Calculations on the CrMgRbF6 (11-20) surface in P312 (7.8 Å film) with PBEsol yield a largest on-site spin moment of 2.503 Bohr magnetons.
With WC, we obtain for Si substituting for In (next to 2 Ga and 10 In) in In6Ga in C2/m (1 in 24) (remark: doubtful: it includes the strain energy of another functional's geometry) a substitution energy of 0.86 eV.
Calculations on Li substituting for Ag in YRhAuAg in Pmmm (1 in 8) with r²SCAN (remark: doubtful) yield an average DOS within approximately ±0.4 eV of the Fermi level of 0.219 states/eV per atom.
Calculations on the Ti2K2O5 (010) surface in C2/m (7.5 Å film) with r²SCAN+D3(BJ)-ATM (remark: doubtful: it includes the strain energy of another functional's geometry) yield a surface energy γ of 0.72 J/m².